DFT results

Within r2SCAN+rVV10, TaSb2 [C2/m] (remark: doubtful: it includes the strain energy of another functional's geometry) is found to have a ΔE_f of -0.19 eV atom⁻¹.
Within SevenNet-l3i5 (machine-learned potential), Sn2TeSe [P4/mmm] is found to have a ΔE_f of -0.33 eV atom⁻¹.
An ultrathin sheet of WS2 (two layers, turned 180°, S over S) was studied in PW91, where its electron affinity equals 3.89 eV.
TaNbS2Te2 [P3m1, No. 156] was studied in rev-vdW-DF2, where its calculated band gap equals 0.00 eV.
GaAlAsP [Pm, No. 6] (1 + 1 superlattice) was studied in GGA-PBEsol, where its density equals 3.916 g/cm3, its average nearest-neighbor distance equals 2.384 Å, its a equals 6.452 Å, its cell length b equals 3.923 Å, its unit cell dimension c equals 6.788 Å and its β (conventional cell) equals 90.00 deg.
Within r²SCAN, Ni4SiGe3 [Pm, No. 6] is found to have a volume per atom of 12.9 Å3/atom.
Within DFT-LDA, TiMoS4 [P-6m2, No. 187] is found to have a N(E) within ~0.4 eV of E_F of 0.224 states/eV per atom.
Within GGA-PBEsol, Ni3SeS [R32] (2 + 2 superlattice) is found to have a ΔE_f of -0.39 eV atom⁻¹.
Ge4S2TeSe [Pm, No. 6] (1 + 1 superlattice) was studied in LAK (remark: doubtful: it includes the strain energy of another functional's geometry), where its ΔE_f equals 0.01 eV atom⁻¹.
W4SeTe7 [Pm] was studied in rev-vdW-DF2, where its calculated band gap equals 0.78 eV.
Ga4PAsBi2 [Cm, No. 8] was studied in GGA-PBEsol, where its N(E) within ~0.4 eV of E_F equals 0.144 states/eV per atom.
Ni6FePt [Fm-3m, No. 225] (1 + 1 superlattice) was studied in revPBE, where its calculated band gap equals 0.00 eV.
Within GGA-PBEsol, AgCuNiSn [Pm, No. 6] (2 + 2 superlattice) is found to have a N(E) within ~0.4 eV of E_F of 0.443 states/eV per atom.
An ultrathin sheet of BiSbSTe2 (two layers, parallel, Te over Sb) was studied in optB88-vdW (remark: doubtful), where its electron affinity equals 4.45 eV.
Within GGA-PBEsol, SrO2 [Cmcm] is found to have an a of 5.144 Å, a cell length b of 8.202 Å, a unit cell dimension c of 4.873 Å, a density of 3.865 g/cm3, an average nearest-neighbor distance of 1.825 Å and an average nearest-neighbor distance around Sr (CN = 8) of 2.532 Å. Experimentally, SrO2 (tetragonal, I4/mmm) has a density of 4.78 g/cm³ (298 K).
Within PET-OMAD-S+D3(BJ) (machine-learned potential), 1T-HfSe2 [P-3m1, No. 164] is found to have a G_H of 32.72 GPa, a Young's modulus E in the Hill approximation of 78.45 GPa, an elastic stiffness coefficient c11 of 109.7 GPa, an elastic stiffness coefficient c12 of 22.44 GPa, an elastic stiffness coefficient c13 of 16.12 GPa and an elastic stiffness coefficient c33 of 71.31 GPa.
Within r2SCAN+D3(BJ), an ultrathin sheet of InGaS2 is found to have a calculated minimum direct band gap of 2.502 eV.
Within GGA-PBEsol, Cd2MgZnS2Se2 [P3m1, No. 156] (1 + 1 superlattice) is found to have a volume per atom of 24.5 Å3/atom.
ZrSSe [I212121, No. 24] was studied in GGA-PBE, where its a equals 6.159 Å, its cell length b equals 6.319 Å, its unit cell dimension c equals 10.81 Å, its density equals 3.194 g/cm3, its average nearest-neighbor distance equals 2.461 Å and its average nearest-neighbor distance around Zr (CN = 4) equals 2.483 Å.
An ultrathin sheet of Al2SeS (two layers, turned 180°, Se over S) was studied in HSEsol (remark: doubtful), where its electron affinity equals 4.01 eV.
Within GGA-PBEsol, NbN [I41md, No. 109] (remark: doubtful: the gap is so narrow that the bands may be inverted) is found to have a directional harmonic mean hole mass ⟨1/m_h*⟩⁻¹ of 0.833 m₀.
Zr3CN [R-3, No. 148] was studied in DFT-LDA, where its N(E) within ~0.4 eV of E_F equals 0.602 states/eV per atom.
Within MACE-MPA-0 (machine-learned potential), AgNbO3 [R-3c, No. 167] is found to have a ΔE_f of -1.92 eV atom⁻¹.
Within r²SCAN, HfZr3C2N2 [Pmm2, No. 25] (2 + 2 superlattice) is found to have a density of 8.416 g/cm3, an average nearest-neighbor distance of 2.274 Å, an a of 3.272 Å, a cell length b of 6.551 Å, a unit cell dimension c of 9.282 Å and an average nearest-neighbor distance around N (CN = 6) of 2.327 Å.
Within GGA-PBE, Pb2GeSn [P3m1, No. 156] is found to have a ΔE_f of 0.23 eV atom⁻¹.
Within GGA-PBE, K4Cl2IBr [P2/c, No. 13] (2 + 2 superlattice) is found to have a ΔE_f of -1.85 eV atom⁻¹.
An ultrathin sheet of Bi2Te3 (two layers, parallel, Te over a deeper Te) was studied in PBE+D3(BJ), where its a equals 4.358 Å, its average nearest-neighbor distance equals 3.093 Å, its thickness d from the bottommost to the topmost atom equals 17.68 Å and its center-to-center interlayer distance equals 10.14 Å.
Within DFT-LDA, an ultrathin sheet of PtTe (two layers, turned 180°, Te over Te) is found to have a calculated band gap of 0.00 eV.
A sheet of WSTe (two layers, turned 180°, S over W) was studied in GGA-PBE (remark: doubtful), where its workfunction equals 3.05 eV.
An ultrathin sheet of MoSeTe (two layers, parallel, Se over a hollow) was studied in GGA-PBEsol (remark: doubtful), where its electron affinity equals 3.52 eV.
Within r²SCAN, HfZrS2TeSe [P3m1, No. 156] (4 + 4 superlattice) is found to have a N(E) within ~0.4 eV of E_F of 0.143 states/eV per atom.
Within GGA-PBE, C15 HfCo2 [Fd-3m, No. 227] is found to have a N(E) within ~0.4 eV of E_F of 1.252 states/eV per atom and an electron spin polarization in an energy window around E_F of -40.78 %.